Calculated properties

At the DFT (r2SCAN) level, ZnAu2 (space group #139) shows a R(450 nm) of 63 %, a R(550 nm) of 78 %, a R(633 nm) of 85 % and a R(650 nm) of 86 %.
According to DFT (r2SCAN), NbZr2Mg (space group #12) has a R(450 nm) of 57 %, a R(550 nm) of 63 %, a R(633 nm) of 64 % and a R(650 nm) of 63 %.
At the DFT (r2SCAN) level, Ga2InCa4 (space group #166) shows a R(450 nm) of 59 %, a R(550 nm) of 59 %, a R(633 nm) of 60 % and a R(650 nm) of 60 %.
According to r²SCAN+rVV10, Hf4BaS8 (space group #166) has a R(450 nm) of 31 %, a R(550 nm) of 18 %, a R(633 nm) of 13 % and a R(650 nm) of 12 %.
At the DFT (r2SCAN) level, Sc2CuAuC (space group P4/mmm) shows a R(450 nm) of 47 %, a R(550 nm) of 51 %, a R(633 nm) of 48 % and a R(650 nm) of 48 %.
According to DFT (r2SCAN), AlPt2CaGe (space group #129) has a R(450 nm) of 42 %, a R(550 nm) of 62 %, a R(633 nm) of 67 % and a R(650 nm) of 67 %.
At the r²SCAN+rVV10 level, ZrPd2Se3 (space group #11) shows a R(450 nm) of 36 %, a R(550 nm) of 31 %, a R(633 nm) of 27 % and a R(650 nm) of 27 %.
According to DFT (r2SCAN), ZnIr2Ti3 (space group #123) has a R(450 nm) of 43 %, a R(550 nm) of 49 %, a R(633 nm) of 53 % and a R(650 nm) of 53 %.
At the DFT (r2SCAN) level, HfIrPdZn (space group F-43m) shows a R(450 nm) of 38 %, a R(550 nm) of 43 %, a R(633 nm) of 50 % and a R(650 nm) of 53 %.
According to DFT (r2SCAN), La2Au5Si3 (space group Ibam) has a R(450 nm) of 43 %, a R(550 nm) of 50 %, a R(633 nm) of 50 % and a R(650 nm) of 50 %.
At the r²SCAN+rVV10 level, La4AsTe3 (space group Cmmm) shows a R(450 nm) of 23 %, a R(550 nm) of 21 %, a R(633 nm) of 14 % and a R(650 nm) of 13 %.
At the DFT (r2SCAN) level, Ga8Cu3Y3 (space group #12) shows a R(450 nm) of 56 %, a R(550 nm) of 59 %, a R(633 nm) of 59 % and a R(650 nm) of 59 %.
According to DFT (r2SCAN), Zn3Cu12Ge (space group #123) has a R(450 nm) of 51 %, a R(550 nm) of 67 %, a R(633 nm) of 83 % and a R(650 nm) of 85 %.
At the DFT (r2SCAN) level, SrCaPd2Sn4 (space group Amm2) shows a R(450 nm) of 51 %, a R(550 nm) of 49 %, a R(633 nm) of 47 % and a R(650 nm) of 47 %.
According to DFT (r2SCAN), face-centered cubic praseodymium has a R(450 nm) of 60 %, a R(550 nm) of 61 %, a R(633 nm) of 65 % and a R(650 nm) of 66 %.
According to DFT (r2SCAN), RhNi2CaB (space group #123) has a R(450 nm) of 52 %, a R(550 nm) of 58 %, a R(633 nm) of 66 % and a R(650 nm) of 67 %.
At the DFT (r2SCAN) level, Ta2Co2RuIrZn2 (space group P-4m2) shows a R(450 nm) of 48 %, a R(550 nm) of 49 %, a R(633 nm) of 49 % and a R(650 nm) of 49 %.
According to r²SCAN+U+rVV10, MnNaRb2Br6 (space group #225) has a R(450 nm) of 11 %, a R(550 nm) of 7 %, a R(633 nm) of 5 % and a R(650 nm) of 4 %.
According to DFT (r2SCAN), Pt2Zr2Mg (space group #127) has a R(450 nm) of 49 %, a R(550 nm) of 54 %, a R(633 nm) of 56 % and a R(650 nm) of 55 %.
According to DFT (r2SCAN), AgAc2O4 (space group #139) has a R(450 nm) of 9 %, a R(550 nm) of 6 %, a R(633 nm) of 9 % and a R(650 nm) of 11 %.
According to DFT (r2SCAN), CaLaCu10 (space group Pmmm) has a R(450 nm) of 50 %, a R(550 nm) of 58 %, a R(633 nm) of 64 % and a R(650 nm) of 67 %.
At the r²SCAN+rVV10 level, CuAuTe2 (space group I-42d) shows a R(450 nm) of 5 %, a R(550 nm) of 68 %, a R(633 nm) of 82 % and a R(650 nm) of 82 %.
At the DFT (r2SCAN) level, Y2PdPt (space group Pmn21) shows a R(450 nm) of 47 %, a R(550 nm) of 45 %, a R(633 nm) of 48 % and a R(650 nm) of 48 %.
At the DFT (r2SCAN) level, AuSc6C4 (space group #63) shows a R(450 nm) of 43 %, a R(550 nm) of 45 %, a R(633 nm) of 46 % and a R(650 nm) of 47 %.